Relaxed structures from a DFT study of O3 adsorbed on chlorinated α-Al2O3(0001), with 5.1 terminal Cl and 5.1 bridging OH per nm²

They can include metastable forms and reference structures, such as a clean host or a free molecule. Learned potentials proposed many of the starting structures, and made any amorphous part.

A slab (Al56Cl14H14O87), relaxed in r2SCAN+rVV10 with the first 49 atoms held:
171
Lattice="12.5758 0 0 -6.2879 10.891 0 0 0 29" pbc="T T F"
Cl 7.958 1.451 5
Cl 3.473 2.996 5
Cl -1.035 4.543 5
Cl 7.07 6.114 5
Cl 2.557 7.667 5
Cl -1.926 9.218 5
Cl 6.163 10.778 5.001
H 1.761 1.189 6.833
H 9.84 2.751 6.829
H 5.354 4.301 6.833
H 0.86 5.86 6.831
H -3.632 7.416 6.831
H 4.453 8.972 6.831
H -0.038 10.528 6.832
Al 7.937 1.525 7.087
Al 3.446 3.079 7.087
Al -1.046 4.635 7.087
Al 7.04 6.192 7.087
Al 2.547 7.748 7.087
Al -1.944 9.303 7.087
Al 6.141 10.86 7.087
O 1.212 1.088 7.631
O 9.296 2.645 7.631
O 4.805 4.2 7.631
O 0.312 5.756 7.629
O -4.177 7.312 7.631
O 3.905 8.868 7.629
O -0.585 10.424 7.63
O 10.987 0.624 7.8
O 3.785 1.535 7.829
O 6.496 2.179 7.801
O -0.706 3.09 7.828
O 2.005 3.735 7.8
O 7.378 4.646 7.828
O -2.487 5.291 7.801
O 2.886 6.202 7.827
O 5.598 6.847 7.8
O -1.605 7.758 7.828
O 1.106 8.403 7.801
O 6.479 9.314 7.828
O -3.385 9.959 7.801
O 1.988 10.87 7.827
Al 5.338 1.126 8.641
Al 0.847 2.682 8.64
Al 8.931 4.238 8.641
Al 4.44 5.794 8.639
Al -0.051 7.349 8.64
Al -4.543 8.906 8.641
Al 3.542 10.462 8.64
Al 2.734 0.52 8.986
Al 10.819 2.076 8.986
Al 6.328 3.632 8.986
Al 1.836 5.188 8.986
Al -2.655 6.743 8.986
Al 5.429 8.3 8.987
Al 0.939 9.855 8.986
O 4.306 0.078 9.88
O 6.743 0.547 9.909
O 9.611 0.965 9.921
O -0.184 1.635 9.878
O 2.254 2.103 9.909
O 5.117 2.521 9.921
O 7.901 3.189 9.881
O 10.339 3.658 9.912
O 0.626 4.077 9.922
O 3.409 4.748 9.879
O 5.848 5.214 9.912
O 8.712 5.632 9.923
O -1.082 6.302 9.881
O 1.357 6.77 9.913
O 4.22 7.187 9.924
O 7.002 7.857 9.881
O -3.134 8.325 9.914
O -0.272 8.743 9.925
O 2.512 9.412 9.879
O 4.95 9.88 9.913
O -4.763 10.297 9.923
Al 12.562 0.004 10.737
Al 8.073 1.556 10.734
Al 3.578 3.117 10.731
Al -0.912 4.67 10.737
Al 7.174 6.226 10.735
Al 2.682 7.783 10.738
Al -1.811 9.338 10.737
Al 5.407 1.03 11.242
Al 0.913 2.586 11.243
Al 9.004 4.135 11.248
Al 4.509 5.701 11.244
Al 0.018 7.254 11.245
Al -4.476 8.809 11.245
Al 3.612 10.366 11.249
O 8.348 0.072 12.039
O 11.225 0.482 12.07
O 1.092 0.95 12.088
O 3.869 1.625 12.053
O 6.729 2.046 12.067
O 9.176 2.507 12.109
O -0.625 3.18 12.059
O 2.239 3.602 12.065
O 4.679 4.069 12.1
O 7.463 4.735 12.057
O -2.251 5.155 12.071
O 0.189 5.626 12.105
O 2.973 6.298 12.065
O 5.833 6.712 12.073
O 8.276 7.179 12.106
O -1.52 7.848 12.065
O 1.344 8.269 12.07
O 3.787 8.735 12.108
O 6.564 9.403 12.067
O -3.148 9.821 12.071
O -0.711 10.29 12.103
Al 2.657 0.515 12.989
Al 10.75 2.052 13.031
Al 6.251 3.623 12.996
Al 1.761 5.187 13.004
Al -2.729 6.735 13.004
Al 5.356 8.298 13.011
Al 0.869 9.854 12.993
Al 8.137 1.458 13.328
Al 3.644 3.02 13.326
Al -0.848 4.57 13.333
Al 7.242 6.129 13.331
Al 2.753 7.705 13.341
Al -1.738 9.245 13.339
Al -6.234 10.809 13.338
O 9.665 1.01 14.14
O 6.971 0.417 14.176
O 2.489 1.968 14.17
O 5.194 2.614 14.155
O -2.005 3.523 14.189
O 0.705 4.171 14.155
O 6.085 5.079 14.179
O 8.792 5.719 14.159
O 1.599 6.651 14.192
O 4.301 7.274 14.173
O -2.896 8.195 14.194
O -0.182 8.835 14.162
O 5.199 9.748 14.209
O -4.676 10.391 14.156
O -0.308 1.504 14.323
O 3.271 4.61 14.343
O -1.213 6.168 14.348
O 6.875 7.719 14.348
O 2.394 9.329 14.335
O 7.77 3.053 14.354
O -2.108 10.839 14.357
Al 5.534 1.07 14.89
Al 1.033 2.612 14.871
Al 9.127 4.171 14.897
Al 4.636 5.715 14.888
Al 0.145 7.285 14.895
Al -4.349 8.844 14.887
Al 3.801 10.419 15.008
H 2.738 4.483 15.148
H 6.335 7.611 15.149
H 1.804 9.204 15.097
H -2.675 10.748 15.141
H 11.751 1.31 15.176
H 7.221 2.949 15.151
H -1.752 6.058 15.151
O 10.767 0.796 16.277
Cl 3.589 8.968 16.931
Cl 5.564 1.149 16.983
Cl 1.107 2.709 16.966
Cl 9.088 4.253 16.989
Cl 4.611 5.671 16.983
Cl 0.077 7.326 16.988
Cl -4.451 8.91 16.982
O 11.406 0.231 17.425
O 4.245 10.565 18.122

A slab (Al56Cl14H14O87), relaxed in r2SCAN+rVV10 with the first 49 atoms held:
171
Lattice="12.5758 0 0 -6.2879 10.891 0 0 0 29" pbc="T T F"
Cl 7.958 1.451 5
Cl 3.473 2.996 5
Cl -1.035 4.543 5
Cl 7.07 6.114 5
Cl 2.557 7.667 5
Cl -1.926 9.218 5
Cl 6.163 10.778 5.001
H 1.761 1.189 6.833
H 9.84 2.751 6.829
H 5.354 4.301 6.833
H 0.86 5.86 6.831
H -3.632 7.416 6.831
H 4.453 8.972 6.831
H -0.038 10.528 6.832
Al 7.937 1.525 7.087
Al 3.446 3.079 7.087
Al -1.046 4.635 7.087
Al 7.04 6.192 7.087
Al 2.547 7.748 7.087
Al -1.944 9.303 7.087
Al 6.141 10.86 7.087
O 1.212 1.088 7.631
O 9.296 2.645 7.631
O 4.805 4.2 7.631
O 0.312 5.756 7.629
O -4.177 7.312 7.631
O 3.905 8.868 7.629
O -0.585 10.424 7.63
O 10.987 0.624 7.8
O 3.785 1.535 7.829
O 6.496 2.179 7.801
O -0.706 3.09 7.828
O 2.005 3.735 7.8
O 7.378 4.646 7.828
O -2.487 5.291 7.801
O 2.886 6.202 7.827
O 5.598 6.847 7.8
O -1.605 7.758 7.828
O 1.106 8.403 7.801
O 6.479 9.314 7.828
O -3.385 9.959 7.801
O 1.988 10.87 7.827
Al 5.338 1.126 8.641
Al 0.847 2.682 8.64
Al 8.931 4.238 8.641
Al 4.44 5.794 8.639
Al -0.051 7.349 8.64
Al -4.543 8.906 8.641
Al 3.542 10.462 8.64
Al 2.734 0.521 8.986
Al 10.819 2.078 8.986
Al 6.327 3.632 8.986
Al 1.837 5.187 8.986
Al -2.655 6.744 8.988
Al 5.431 8.299 8.987
Al 0.938 9.855 8.985
O 4.306 0.078 9.879
O 6.745 0.544 9.908
O 9.609 0.965 9.921
O -0.185 1.636 9.879
O 2.254 2.103 9.911
O 5.118 2.52 9.921
O 7.902 3.192 9.878
O 10.341 3.661 9.917
O 0.626 4.076 9.924
O 3.411 4.745 9.877
O 5.85 5.214 9.914
O 8.714 5.632 9.928
O -1.084 6.302 9.883
O 1.355 6.769 9.91
O 4.222 7.188 9.92
O 7.005 7.855 9.883
O -3.135 8.324 9.915
O -0.273 8.742 9.925
O 2.511 9.413 9.877
O 4.95 9.882 9.911
O -4.763 10.299 9.922
Al 12.563 0.004 10.733
Al 8.069 1.56 10.729
Al 3.58 3.115 10.735
Al -0.91 4.673 10.745
Al 7.175 6.224 10.743
Al 2.681 7.781 10.732
Al -1.811 9.339 10.737
Al 5.406 1.028 11.241
Al 0.913 2.588 11.243
Al 9.004 4.144 11.248
Al 4.514 5.696 11.243
Al 0.014 7.255 11.246
Al -4.473 8.803 11.248
Al 3.611 10.365 11.243
O 2.975 6.292 12.048
O 8.359 0.064 12.056
O 11.223 0.49 12.068
O 1.085 0.958 12.096
O 3.867 1.625 12.055
O 6.731 2.039 12.056
O 9.176 2.51 12.098
O -0.624 3.184 12.067
O 2.242 3.6 12.066
O 4.683 4.065 12.103
O 7.466 4.739 12.062
O -2.252 5.158 12.09
O 0.188 5.622 12.1
O 5.838 6.711 12.071
O 8.278 7.176 12.123
O -1.527 7.844 12.069
O 1.343 8.268 12.068
O 3.784 8.734 12.099
O 6.562 9.403 12.054
O -3.15 9.821 12.068
O -0.713 10.29 12.1
Al 2.656 0.516 12.993
Al 10.744 2.072 13.005
Al 6.257 3.619 13.001
Al 1.764 5.179 12.987
Al -2.727 6.735 13.033
Al 5.356 8.293 12.996
Al 0.858 9.847 13.002
Al 8.138 1.457 13.321
Al 3.65 3.019 13.336
Al 7.245 6.129 13.349
Al 2.759 7.688 13.327
Al -1.753 9.245 13.336
Al -6.237 10.802 13.328
Al -0.841 4.587 13.352
O -0.2 8.835 14.146
O -4.684 10.392 14.135
O 6.982 0.413 14.178
O 9.687 1.052 14.152
O 2.49 1.97 14.18
O 5.199 2.602 14.154
O -1.994 3.53 14.203
O 0.716 4.163 14.154
O 6.083 5.078 14.184
O 8.792 5.708 14.194
O 1.604 6.627 14.157
O 4.307 7.273 14.151
O -2.907 8.2 14.206
O 5.184 9.748 14.177
O 7.753 3.055 14.291
O -2.114 10.838 14.349
O -0.313 1.499 14.357
O 3.287 4.61 14.355
O -1.183 6.175 14.387
O 6.88 7.723 14.372
O 2.386 9.269 14.364
Al 5.538 1.059 14.896
Al 1.048 2.619 14.894
Al 9.117 4.144 14.9
Al 4.642 5.731 14.896
Al 0.18 7.301 14.874
Al -4.355 8.865 14.908
Al 3.741 10.399 14.894
H 7.248 2.937 15.116
H 2.731 4.507 15.147
H -2.659 10.739 15.149
H 11.725 1.383 15.16
H -1.711 6.091 15.222
H 6.317 7.626 15.161
H 1.871 9.124 15.181
O -2.551 6.579 16.685
Cl 0.527 7.584 16.935
Cl 5.492 1.104 16.985
Cl 1.026 2.713 16.984
Cl 8.846 3.791 16.963
Cl 4.639 5.828 16.985
Cl -4.474 9.128 16.983
Cl 3.76 10.492 16.982
O -2.189 6.309 17.886
O -1.306 5.451 18.024

A slab (Al56Cl14H14O87), relaxed in r2SCAN+rVV10 with the first 49 atoms held:
171
Lattice="12.5758 0 0 -6.2879 10.891 0 0 0 29" pbc="T T F"
Cl 7.958 1.451 5
Cl 3.473 2.996 5
Cl -1.035 4.543 5
Cl 7.07 6.114 5
Cl 2.557 7.667 5
Cl -1.926 9.218 5
Cl 6.163 10.778 5.001
H 1.761 1.189 6.833
H 9.84 2.751 6.829
H 5.354 4.301 6.833
H 0.86 5.86 6.831
H -3.632 7.416 6.831
H 4.453 8.972 6.831
H -0.038 10.528 6.832
Al 7.937 1.525 7.087
Al 3.446 3.079 7.087
Al -1.046 4.635 7.087
Al 7.04 6.192 7.087
Al 2.547 7.748 7.087
Al -1.944 9.303 7.087
Al 6.141 10.86 7.087
O 1.212 1.088 7.631
O 9.296 2.645 7.631
O 4.805 4.2 7.631
O 0.312 5.756 7.629
O -4.177 7.312 7.631
O 3.905 8.868 7.629
O -0.585 10.424 7.63
O 10.987 0.624 7.8
O 3.785 1.535 7.829
O 6.496 2.179 7.801
O -0.706 3.09 7.828
O 2.005 3.735 7.8
O 7.378 4.646 7.828
O -2.487 5.291 7.801
O 2.886 6.202 7.827
O 5.598 6.847 7.8
O -1.605 7.758 7.828
O 1.106 8.403 7.801
O 6.479 9.314 7.828
O -3.385 9.959 7.801
O 1.988 10.87 7.827
Al 5.338 1.126 8.641
Al 0.847 2.682 8.64
Al 8.931 4.238 8.641
Al 4.44 5.794 8.639
Al -0.051 7.349 8.64
Al -4.543 8.906 8.641
Al 3.542 10.462 8.64
Al 2.735 0.52 8.986
Al 10.819 2.077 8.986
Al 6.327 3.631 8.986
Al 1.837 5.188 8.987
Al -2.654 6.744 8.986
Al 5.429 8.3 8.985
Al 0.938 9.855 8.986
O 4.307 0.078 9.879
O 6.746 0.546 9.91
O 9.609 0.966 9.922
O -0.185 1.637 9.88
O 2.254 2.103 9.913
O 5.118 2.52 9.923
O 7.901 3.191 9.88
O 10.341 3.659 9.916
O 0.628 4.076 9.926
O 3.41 4.745 9.88
O 5.849 5.213 9.913
O 8.713 5.631 9.926
O -1.081 6.299 9.88
O 1.357 6.768 9.913
O 4.221 7.186 9.921
O 7.001 7.857 9.879
O -3.138 8.326 9.908
O -0.27 8.743 9.921
O 2.512 9.414 9.877
O 4.949 9.882 9.909
O -4.764 10.301 9.921
Al 12.56 0.005 10.732
Al 8.07 1.558 10.734
Al 3.58 3.114 10.735
Al -0.909 4.672 10.742
Al 7.173 6.227 10.736
Al 2.682 7.783 10.736
Al -1.809 9.336 10.733
Al 5.408 1.024 11.245
Al 0.915 2.588 11.246
Al 9.002 4.141 11.245
Al 4.509 5.697 11.244
Al 0.019 7.256 11.25
Al -4.473 8.809 11.242
Al 3.609 10.365 11.244
O -1.535 7.848 12.035
O 8.357 0.065 12.058
O 11.223 0.49 12.064
O 1.088 0.956 12.102
O 3.868 1.624 12.058
O 6.732 2.042 12.066
O 9.173 2.514 12.105
O -0.621 3.186 12.07
O 2.24 3.601 12.075
O 4.681 4.066 12.103
O 7.465 4.736 12.063
O -2.249 5.158 12.079
O 0.191 5.624 12.111
O 2.973 6.292 12.06
O 5.836 6.709 12.069
O 8.272 7.177 12.103
O 1.35 8.264 12.065
O 3.787 8.731 12.094
O 6.565 9.403 12.053
O -3.152 9.824 12.067
O -0.709 10.288 12.102
Al 2.66 0.51 12.999
Al 10.744 2.072 13.006
Al 6.253 3.622 12.999
Al 1.765 5.188 13.005
Al -2.726 6.744 12.993
Al 5.354 8.293 12.992
Al 0.861 9.832 13.02
Al 8.134 1.454 13.328
Al 3.648 3.018 13.333
Al -0.842 4.596 13.349
Al 7.244 6.133 13.338
Al 2.754 7.695 13.337
Al -1.74 9.235 13.327
Al 6.34 10.797 13.326
O 9.685 1.056 14.148
O -0.206 8.786 14.117
O 6.977 0.407 14.184
O 2.494 1.967 14.184
O 5.199 2.604 14.152
O -1.993 3.537 14.2
O 0.71 4.158 14.171
O 6.089 5.079 14.187
O 8.8 5.723 14.167
O 1.606 6.637 14.19
O 4.31 7.274 14.153
O -2.907 8.193 14.174
O 5.185 9.745 14.169
O -4.686 10.39 14.156
O -0.323 1.492 14.344
O 7.765 3.051 14.341
O 3.285 4.609 14.354
O -1.194 6.215 14.368
O 6.877 7.725 14.359
O 2.392 9.279 14.355
O -2.107 10.828 14.357
Al 5.537 1.06 14.896
Al 1.041 2.597 14.889
Al 9.121 4.167 14.884
Al 4.643 5.731 14.893
Al -4.343 8.847 14.892
Al 3.743 10.402 14.886
Al 0.21 7.306 14.995
H 7.223 2.942 15.142
H -1.803 6.132 15.123
H 6.314 7.626 15.147
H 11.736 1.354 15.16
H 2.738 4.507 15.152
H 1.882 9.102 15.19
H -2.652 10.717 15.156
O 0.501 5.73 16.427
Cl 0.791 8.391 16.824
Cl 5.518 1.18 16.985
Cl 0.978 2.541 16.985
Cl 9.021 4.164 16.986
Cl 4.609 5.806 16.984
Cl -4.291 8.922 16.983
Cl 3.889 10.587 16.966
O -1.424 6.179 17.292
O -0.335 5.563 17.398

A slab (Al56Cl14H14O87), relaxed in r2SCAN+rVV10 with the first 49 atoms held:
171
Lattice="12.5758 0 0 -6.2879 10.891 0 0 0 29" pbc="T T F"
Cl 7.958 1.451 5
Cl 3.473 2.996 5
Cl -1.035 4.543 5
Cl 7.07 6.114 5
Cl 2.557 7.667 5
Cl -1.926 9.218 5
Cl 6.163 10.778 5.001
H 1.761 1.189 6.833
H 9.84 2.751 6.829
H 5.354 4.301 6.833
H 0.86 5.86 6.831
H -3.632 7.416 6.831
H 4.453 8.972 6.831
H -0.038 10.528 6.832
Al 7.937 1.525 7.087
Al 3.446 3.079 7.087
Al -1.046 4.635 7.087
Al 7.04 6.192 7.087
Al 2.547 7.748 7.087
Al -1.944 9.303 7.087
Al 6.141 10.86 7.087
O 1.212 1.088 7.631
O 9.296 2.645 7.631
O 4.805 4.2 7.631
O 0.312 5.756 7.629
O -4.177 7.312 7.631
O 3.905 8.868 7.629
O -0.585 10.424 7.63
O 10.987 0.624 7.8
O 3.785 1.535 7.829
O 6.496 2.179 7.801
O -0.706 3.09 7.828
O 2.005 3.735 7.8
O 7.378 4.646 7.828
O -2.487 5.291 7.801
O 2.886 6.202 7.827
O 5.598 6.847 7.8
O -1.605 7.758 7.828
O 1.106 8.403 7.801
O 6.479 9.314 7.828
O -3.385 9.959 7.801
O 1.988 10.87 7.827
Al 5.338 1.126 8.641
Al 0.847 2.682 8.64
Al 8.931 4.238 8.641
Al 4.44 5.794 8.639
Al -0.051 7.349 8.64
Al -4.543 8.906 8.641
Al 3.542 10.462 8.64
Al 2.735 0.52 8.987
Al 10.818 2.077 8.985
Al 6.327 3.633 8.987
Al 1.837 5.187 8.985
Al -2.655 6.744 8.986
Al 5.43 8.299 8.987
Al 0.938 9.855 8.986
O 4.308 0.078 9.879
O 6.746 0.547 9.912
O 9.609 0.965 9.921
O -0.184 1.634 9.879
O 2.255 2.101 9.911
O 5.118 2.52 9.924
O 7.899 3.192 9.881
O 10.338 3.658 9.912
O 0.627 4.075 9.921
O 3.411 4.747 9.878
O 5.85 5.217 9.917
O 8.711 5.632 9.925
O -1.081 6.3 9.878
O 1.358 6.768 9.912
O 4.222 7.188 9.925
O 7.001 7.858 9.882
O -3.136 8.326 9.912
O -0.27 8.744 9.92
O 2.512 9.413 9.88
O 4.949 9.881 9.912
O -4.764 10.299 9.924
Al 12.561 0.004 10.736
Al 8.071 1.56 10.735
Al 3.578 3.116 10.734
Al -0.912 4.669 10.735
Al 7.175 6.229 10.745
Al 2.682 7.781 10.738
Al -1.809 9.337 10.733
Al 5.407 1.03 11.245
Al 0.916 2.583 11.243
Al 8.997 4.144 11.245
Al 4.512 5.698 11.247
Al 0.021 7.251 11.242
Al -4.475 8.812 11.247
Al 3.61 10.363 11.244
O -1.517 7.847 12.047
O 8.36 0.069 12.056
O 11.221 0.488 12.066
O 1.085 0.954 12.102
O 3.868 1.62 12.061
O 6.732 2.046 12.069
O 9.17 2.513 12.101
O -0.624 3.181 12.055
O 2.241 3.596 12.062
O 4.683 4.066 12.102
O 7.46 4.74 12.067
O -2.249 5.155 12.067
O 0.192 5.62 12.103
O 2.974 6.292 12.06
O 5.833 6.715 12.085
O 8.27 7.178 12.101
O 1.345 8.265 12.066
O 3.783 8.732 12.109
O 6.558 9.402 12.062
O -3.148 9.825 12.07
O -0.707 10.289 12.099
Al 2.656 0.51 13.012
Al 10.742 2.071 12.995
Al 6.252 3.629 13.007
Al 1.765 5.175 13.002
Al -2.729 6.735 12.987
Al 5.352 8.296 13.011
Al 0.864 9.846 12.996
Al 8.135 1.466 13.332
Al 3.648 3.015 13.329
Al -0.841 4.575 13.336
Al 2.752 7.683 13.338
Al -1.734 9.242 13.328
Al 6.335 10.801 13.333
Al 7.242 6.144 13.354
O -0.186 8.826 14.15
O 6.981 0.411 14.177
O 9.689 1.057 14.15
O 2.491 1.969 14.184
O 5.198 2.606 14.153
O -2.001 3.525 14.181
O 0.709 4.159 14.156
O 6.087 5.087 14.2
O 8.8 5.718 14.155
O 1.594 6.633 14.182
O 4.305 7.275 14.176
O -2.893 8.18 14.152
O 5.171 9.757 14.186
O -4.696 10.387 14.152
O -0.316 1.503 14.346
O 3.272 4.611 14.318
O 7.771 3.054 14.359
O -1.204 6.165 14.356
O 6.907 7.734 14.4
O 2.379 9.276 14.351
O -2.104 10.82 14.372
Al 5.538 1.062 14.896
Al 1.047 2.615 14.898
Al 9.133 4.174 14.894
Al 4.63 5.72 14.902
Al 0.153 7.285 14.896
Al -4.302 8.863 14.897
Al 3.724 10.405 14.893
H 11.714 1.406 15.145
H 2.755 4.5 15.136
H -1.76 6.062 15.148
H 1.827 9.176 15.147
H 7.233 2.937 15.162
H 6.334 7.675 15.197
H -2.603 10.653 15.198
O 5.855 8.618 16.68
Cl -3.81 9.185 16.929
Cl 5.584 1.173 16.983
Cl 0.989 2.66 16.986
Cl 9.117 4.267 16.984
Cl 4.429 5.567 16.983
Cl 0.156 7.38 16.985
Cl 3.557 10.545 16.984
O 5.803 8.298 17.922
O 5.959 9.226 18.729
